At the optPBE-vdW level, Pb3Se2Br2 (P-1) shows an electron band mass of 0.28 m_e.
According to DFT-PBEsol, Al8Ga2P4Sb5As (C2) has an electron band mass of 0.17 m_e.
At the DFT-PBEsol level, Mg5SrSeS5 (P1) shows an electron band mass of 0.43 m_e.
According to optB88-vdW, SnCdK2S4 (I-42m) has an electron band mass of 0.30 m_e.
At the LDA (VWN) level, Li2ThBr6 (P-31m) (remark: doubtful) shows an electron band mass of 6.43 m_e.
At the DFT (r2SCAN) level, Cd2SPo (I-42d) shows an electron band mass of 0.05 m_e.
At the TASK level, ordered Ga0.2Al0.8N (I-4) (remark: doubtful) shows an electron band mass of 0.37 m_e.
At the rSCAN level, Cs2Pb2IBr5 (Cm) shows an electron band mass of 0.63 m_e.
At the DFT-PBEsol level, GaCrAg2F8 (Cmmm) shows an electron band mass of 0.57 m_e.
At the vdW-DF-C09 level, a two-dimensional structure of Bi2PoSe2 (R3m) (2 ML) shows an electron band mass of 0.07 m_e.
According to r2SCAN-L, CsClF6 (R-3) (remark: doubtful) has an electron band mass of 3.40 m_e.
At the DFT-PBEsol level, GaAgMg2Se2S2 (Fmm2) shows an electron band mass of 0.17 m_e.
According to HISS, Al4GaAsSb4 (R3m) has an electron band mass of 0.09 m_e.
At the DFT (LDA) level, Ga2In2Te3S3 (Cm) (remark: doubtful: the gap is so narrow that the bands may be inverted) shows an electron band mass of 0.12 m_e.
At the r2SCAN+D3(BJ) level, GaBaLiP2 (C2/m) shows an electron band mass of 0.36 m_e.
According to DFT (LDA), Hg2ZnS3 (P1) has an electron band mass of 0.31 m_e.